TiAlRu (No. 51), 2/2 superlattice / MACE-MPA-0 (machine-learned potential) / G_VRH: 52.72 GPa / VRH-averaged elastic modulus E: 139.7 GPa / ν (Hill average): 0.324 / longitudinal wave velocity of the polycrystalline aggregate: 5.611 km s⁻¹ / isotropic aggregate VS: 2.860 km s⁻¹ / Debye temperature ΘD from the average sound velocity: 386.0 K
MnCoFe2Al8 (No. 123), 1/1 superlattice / PET-OMat-S (machine-learned potential) / G_VRH: 72.19 GPa / VRH-averaged elastic modulus E: 184.1 GPa / C11: 176.1 GPa / C12: 132.2 GPa / C13: 105.6 GPa / C33: 188.2 GPa
HfZrNi2Si4 (No. 99) / MACE-MPA-0 (machine-learned potential) / G_VRH: 89.24 GPa / VRH-averaged elastic modulus E: 219.4 GPa / C11: 243.6 GPa / C12: 94.87 GPa / C13: 100.7 GPa / C33: 159.2 GPa
In2Ag3Au3Sb2 (P21/m), 2 + 2 superlattice / PET-OMAD-S (machine-learned potential) (remark: doubtful: it relaxed to a cell whose proportions differ from the given one's by over 8%) / G_VRH: 14.80 GPa / VRH-averaged elastic modulus E: 41.95 GPa / ν (Hill average): 0.417 / longitudinal wave velocity of the polycrystalline aggregate: 3.033 km s⁻¹ / isotropic aggregate VS: 1.143 km s⁻¹ / Debye temperature ΘD from the average sound velocity: 141.5 K
Ba2SnPbO6 (No. 123), 1/1 superlattice / SevenNet-l3i5 (machine-learned potential) / G_VRH: 71.58 GPa / VRH-averaged elastic modulus E: 178.0 GPa / ν (Hill average): 0.244 / longitudinal wave velocity of the polycrystalline aggregate: 5.343 km s⁻¹ / isotropic aggregate VS: 3.111 km s⁻¹ / Debye temperature ΘD from the average sound velocity: 410.9 K
ZrNbFe (No. 59), 2/2 superlattice / MACE-MPA-0 (machine-learned potential) / G_VRH: 23.56 GPa / VRH-averaged elastic modulus E: 67.37 GPa / ν (Hill average): 0.429 / longitudinal wave velocity of the polycrystalline aggregate: 4.936 km s⁻¹ / isotropic aggregate VS: 1.735 km s⁻¹ / Debye temperature ΘD from the average sound velocity: 228.5 K
Rh2PtAl4 (No. 166) / PET-OMat-S (machine-learned potential) / G_VRH: 73.65 GPa / VRH-averaged elastic modulus E: 191.3 GPa / C11: 269.4 GPa / C12: 109.1 GPa / C13: 107.7 GPa / C33: 241.1 GPa
VFe2NiPt (No. 13), 2/2 superlattice / MACE-MPA-0 (machine-learned potential) / G_VRH: 76.31 GPa / VRH-averaged elastic modulus E: 201.0 GPa / ν (Hill average): 0.317 / longitudinal wave velocity of the polycrystalline aggregate: 5.104 km s⁻¹ / isotropic aggregate VS: 2.641 km s⁻¹ / Debye temperature ΘD from the average sound velocity: 377.9 K
Al2SnBi2 (No. 139) / PET-OMAD-S (machine-learned potential) / G_VRH: 10.64 GPa / VRH-averaged elastic modulus E: 29.99 GPa / C11: 63.40 GPa / C12: 49.17 GPa / C13: 49.41 GPa / C33: 68.94 GPa
BaPt2CuAgAu (No. 28), 2/2 superlattice / PET-OMAD-S (machine-learned potential) / G_VRH: 40.80 GPa / VRH-averaged elastic modulus E: 108.7 GPa / ν (Hill average): 0.333 / longitudinal wave velocity of the polycrystalline aggregate: 3.564 km s⁻¹ / isotropic aggregate VS: 1.785 km s⁻¹ / Debye temperature ΘD from the average sound velocity: 222.0 K
InBiTe2 (No. 166) / PET-OMAD-S+D3(BJ) (machine-learned potential) / G_VRH: 17.76 GPa / VRH-averaged elastic modulus E: 46.88 GPa / C11: 74.01 GPa / C12: 25.08 GPa / C13: 39.64 GPa / C33: 43.39 GPa
Au3Sn (Imm2) / PET-MAD-S 1.6 (machine-learned potential) / G_VRH: 11.20 GPa / VRH-averaged elastic modulus E: 32.29 GPa / highest Γ-point phonon frequency of the simulation cell: 132.1 1/cm / ν (Hill average): 0.442 / longitudinal wave velocity of the polycrystalline aggregate: 2.663 km s⁻¹ / isotropic aggregate VS: 0.858 km s⁻¹
HfZrNi4Si4 (No. 65), 1/1 superlattice / MACE-MPA-0 (machine-learned potential) / G_VRH: 79.47 GPa / VRH-averaged elastic modulus E: 204.5 GPa / ν (Hill average): 0.287 / longitudinal wave velocity of the polycrystalline aggregate: 5.961 km s⁻¹ / isotropic aggregate VS: 3.260 km s⁻¹ / Debye temperature ΘD from the average sound velocity: 452.3 K
SmScAs2 (R-3m) / PET-OMat-S (machine-learned potential) / G_VRH: 45.28 GPa / VRH-averaged elastic modulus E: 113.3 GPa / C11: 133.8 GPa / C12: 42.25 GPa / C13: 53.11 GPa / C33: 119.3 GPa
La2FeIrPd2Sb4 (P4mm), 1 + 1 superlattice / MACE-MPA-0 (machine-learned potential) / G_VRH: 23.47 GPa / VRH-averaged elastic modulus E: 65.25 GPa / highest Γ-point phonon frequency of the simulation cell: 230.2 1/cm / ν (Hill average): 0.390 / longitudinal wave velocity of the polycrystalline aggregate: 3.757 km s⁻¹ / isotropic aggregate VS: 1.594 km s⁻¹
AgAu (No. 51), 1/1 superlattice / EAM (force field) / G_VRH: 33.39 GPa / VRH-averaged elastic modulus E: 92.39 GPa / ν (Hill average): 0.384 / longitudinal wave velocity of the polycrystalline aggregate: 3.431 km s⁻¹ / isotropic aggregate VS: 1.491 km s⁻¹ / Debye temperature ΘD from the average sound velocity: 195.6 K